Computed values

1. gaseous GaF2(C2H4), name: (ethylene)difluorogallium: ωB97M-V//ωB97X-D3(BJ) (remark: not checked against measurements) adiabatic electron affinity (the anion is in loosely held pieces) 2.67 eV
2. oxidation of the Ge–Si bond in Ge(OSiH3)2(SiH3)-SiH3 (a cluster model of SiGe beneath its native oxide) by HO2⁻ in aqueous solution, stepwise oxidative pathway, 1 M etchant, 3 added explicit waters: LC-ωPBE-D3(BJ)/SMD//B3LYP-D4 (remark: this method missed its lab check; ωB97M-V's barriers for Ge and SiGe are far above those from measured etch rates) Gibbs energy barrier at 25 °C (largest rise from the reactants or any minimum reached first) 47.3 kJ/mol, log10 of the Eyring rate per bond in s⁻¹ (25 °C, 1 mol/L of etchant) 4.5
3. ZrSi2 (Cmcm), 0.2 at.% excess Si: RPBE + transition-state theory with r2SCAN vibrations (remark: the same calculation in r2SCAN missed its lab check on diffusion in compounds; a lower path may exist) Arrhenius activation energy at 300 °C of the net-transport (not tracer) diffusivity of Zr (along c) 3.81 eV, log10 of the net-transport (not tracer) diffusivity of Zr in cm²/s at 100 °C (along c) -52.2, log10 of the net-transport (not tracer) diffusivity of Zr in cm²/s at 300 °C (along c) -34.2, log10 of the net-transport (not tracer) diffusivity of Zr in cm²/s at 400 °C (along c) -29.3
4. gas-phase reaction In(OiPr)3 → In(OH)(OiPr)2 + propene: transition-state theory on ωB97M(2)//PBE0-D3(BJ) (remark: not checked against measurements) log10 of the high-pressure rate constant in s⁻¹ (200 °C) -13.6, log10 of the high-pressure rate constant in s⁻¹ (300 °C) -8.6, log10 of the high-pressure rate constant in s⁻¹ (400 °C) -5.1
5. clean molybdenum (110) surface, HfCl4 adsorbed on a full inhibitor layer of trimethoxy(propyl)silane (bound by Si(nPr)(OMe)3 → SiC5H13O2* + CH2O* + ½ H2; 2.0 per nm²), slab cell with a surface area of 1.54 nm²: rev-vdW-DF2//r2SCAN+rVV10 (remark: not checked against measurements; it binds more strongly between the inhibitors) molecular adsorption energy (negative if bound) -0.43 eV
6. N_O in a-InGaZnO4, E_F at CBM, vs. ½N2 and ½O2, original O-site coordination: 1 Zn (1.96 Å) + 2 In (2.03, 2.08 Å): HSE06 (relaxed in HSE06) (remark: a learned potential made the glass; not checked against measurements, and a related check on crystals missed; one site in one model) formation energy (charge +1) 5.81 eV, formation energy (charge 0) 4.39 eV, formation energy (charge -1) 4.22 eV
7. zincblende Si0.5Ge0.5 (F-43m, No. 216), Ga-vacancy pair (GaSi–VSi), atomically ordered alloy, net magnetization 1 μB/cell (q = 0), 0 μB/cell (q = -1): DD-r2SCAN (remark: the same atoms are lower as another defect; the spin is unsure; may be a broken-symmetry spin state; such values missed their lab check) vertical emission energy if radiative (electron capture at charge 0) 0.76 eV, vertical photoionization energy (electron release from charge -1) 0.91 eV, vertical emission energy if radiative (hole capture at charge -1) 0.19 eV, vertical photoionization energy (hole release from charge 0) 0.34 eV
8. a-InGaZnO (In:Ga:Zn = 1:3:6), Zn atom (bonded to 5 O; to 4 O without the defect; 2.51 Å from the defect) at interstitial H (charge +1; as a hydroxyl; nearest metals Zn at 2.4 Å, Zn at 2.5 Å, Zn at 2.6 Å, Zn at 2.8 Å and Zn at 2.9 Å): r²SCAN (remark: such values missed their lab check; a learned potential made the glass; includes a lasting rearrangement of the glass) quadrupole coupling C_Q of ⁶⁷Zn 21.2 MHz, field-gradient asymmetry η 0.65
9. alpha-quartz SiO2 (P3221), C on Si's site next to F on O's site, charge +1, C1 symmetry: HSE06 at r2SCAN's lattice mean distance from C to 3 O neighbours (for the defect's C) 1.274 Å, bond length F-Si (at the defect) 1.585 Å
10. amorphous HfO2 with an unpassivated surface, etch step Cl2(g) → Cl (on 1 Hf and 1 O) + Cl (on 1 Hf) (Cl2 breaking its Cl-Cl bond), A = 1.19 nm² per surface cell: rev-vdW-DF2//r2SCAN+rVV10 (remark: not checked against measurements; one patch of a glass that a learned potential made) adsorption energy before reaction (negative if bound) -0.72 eV, reaction energy (from the separated reactants to the product) -1.22 eV
11. zincblende gallium antimonide, Mg dopant on a Ga site (MgGa), -1 charge state, 1 × 10²⁰ defects per cm³, excluding phonon scattering by free carriers: r2SCAN + T-matrix and Boltzmann transport (remark: this method missed its lab check on dopants that give free carriers; the defect's scattering is probably a little low) lattice thermal conductivity at 300 K (with only the defect's force-constant change) 22.1 W/(m K)
12. aqueous oxidation of the Si-Si bond of SiHF-Si on an edge of a ten-atom cage cut from silicon and capped with H, as on a (100) face (a cluster model of silicon) by peracetic acid, stepwise oxidative pathway, 1 M etchant, 3 added explicit waters: r2SCAN-D4/SMD//B3LYP-D4 (remark: this method missed its lab check) Gibbs energy of the reactant complex relative to the separated reactants (25 °C) 23.9 kJ/mol, Gibbs energy of the intermediate relative to the separated reactants (adduct, 25 °C) 28.4 kJ/mol, Gibbs energy of the product complex relative to the separated reactants (25 °C) -465.7 kJ/mol
13. SiH2Cl2 on hydroxylated α-Al2O3(0001) with 15.3 bridging OH per nm², molecular adsorbate, areal density 0.73 nm⁻²: ωB97M-V//r2SCAN+rVV10 (remark: not checked against measurements; a bond of the surface opens) adsorption energy (negative if bound) -0.55 eV
14. clean tungsten (110) surface, reaction Hf(NEtMe)4 → Hf(NEtMe)3* + NEtMe* (Hf(NEtMe)4 = tetrakis(ethylmethylamido)hafnium) at a full inhibitor layer of acetic acid (bound by AcOH → C2H3O2* + ½ H2; 7.4 per nm²), 1.48 nm² surface unit cell, gas-phase pressure of 10 Pa: transition-state theory on r2SCAN+rVV10 (remark: not checked against measurements; a surface atom is drawn up, over an unknown barrier; from a constrained structure, not a true saddle; the inhibitors move aside, over an unknown barrier; with estimated vibrations) log10 of the prefactor of the reaction from the adsorbed state in s⁻¹ (250 °C) 9.6, log10 of the rate constant of the reaction from the adsorbed state in s⁻¹ (250 °C) -60.3
15. a-InGaZnO (In:Ga:Zn = 4:2:3), O atom (bonded to 2 In, 1 Ga and 1 Zn; 3.85 Å from the defect) at interstitial H (charge -1; as H on metal; nearest metals In at 1.9 Å, In at 1.9 Å, Zn at 3.5 Å, Zn at 3.5 Å and In at 3.6 Å): r²SCAN (remark: not checked against measurements; a learned potential made the glass; usually not the lowest form at this charge; includes a lasting rearrangement of the glass; without the cell's charged background, about 0.2 eV higher per unit of positive charge; with the core hole its sign may differ) initial-state O 1s binding-energy shift (relative to its element's mean in the defect-free film) -0.41 eV, initial-state O 1s binding-energy shift (relative to the same atom without the defect) -0.19 eV
16. gaseous OsF3, name: osmium trifluoride: ωB97M-V//ωB97X-D3(BJ) Os 5d share of the orbital emptied by vertical ionization 73 %, Os 6s share of the orbital emptied by vertical ionization 24 %, root-mean-square radius of the orbital emptied by vertical ionization 1.2 Å
17. MoO2(NH3)Cl* dissociation to MoO2(NH2)Cl* and H* on the Mo/N termination of β-Mo2N(001): RPBE//rev-vdW-DF2 (remark: this method puts whole depositions too far uphill) reaction energy (each species adsorbed separately) -0.83 eV
18. CCHCHCHCCHC* on Ni(111): rev-vdW-DF2 (remark: this method missed its lab check) formation energy (against CH4(g) and H2(g)) 7.89 eV
19. acid dissociation [MoOF4(HF)] ⇌ [MoOF5]⁻ + H⁺ in water: DLPNO-CCSD(T)/CBS//B3LYP-D4 plus ωB97M-V/SMD solvation with no outer waters and a literature proton hydration energy (remark: the same calculation in ωB97M-V/SMD missed its lab check; the method's mean absolute error on like measurements is 4.4 log units) pKa at 25 °C -11.4
20. the gas-phase reaction SnMe3(CF3) → SnMe2(CF3) + Me: ωB97M(2)//PBE0-D3(BJ) bond dissociation enthalpy at 298 K 300.7 kJ/mol
21. the Ni vacancy on Si-terminated fluorite NiSi2(111), ideal cut, lowest-energy termination: RPBE + transition-state theory with r2SCAN vibrations (remark: the same calculation in r2SCAN missed its lab check on pure metals' adatoms; which defect holds an off-stoichiometry is unsure; a lower path may exist; a lower form of the defect may exist; this ideal face wouldn't be stable in equilibrium) log10 of the surface mass-transport diffusivity δD in cm³/s at 100 °C (stoichiometric crystal) -38.8, log10 of the surface mass-transport diffusivity δD in cm³/s at 300 °C (stoichiometric crystal) -28.1, log10 of the surface mass-transport diffusivity δD in cm³/s at 400 °C (stoichiometric crystal) -25.0
22. gaseous CF2Cl, name: chlorodifluoromethyl radical: binary-encounter-Bethe (BEB) theory on Hartree-Fock orbitals with an ωB97M-V threshold (remark: not checked against measurements) total electron-impact ionization cross section at 70 eV 5.96 Å², total electron-impact ionization cross section at 100 eV 6.18 Å², total electron-impact ionization cross section at 200 eV 5.38 Å², total electron-impact ionization cross section at 500 eV 3.40 Å², total electron-impact ionization cross section at 1000 eV 2.13 Å²
23. the reaction CH3CH(CH3)CH(CH3)CH3* → CH3CH(CH3)C(CH3)CH3* + H* on Ru(0001): r2SCAN+rVV10//rev-vdW-DF2 (remark: not checked against measurements) reaction energy (each species adsorbed separately) -0.08 eV
24. gas-phase reaction SiH3N(C(CH3)(NCH(CH3)2))(CH(CH3)2) → SiH3N(C(CH3)(NCHCH3))(CH(CH3)2) + CH3: a collision-limit estimate on ωB97M-V//PBE0-D3(BJ) with Lindemann falloff (remark: not checked against measurements) log10 of an upper bound on the rate constant in s⁻¹ (300 °C, in 100 Pa of N2) -9.6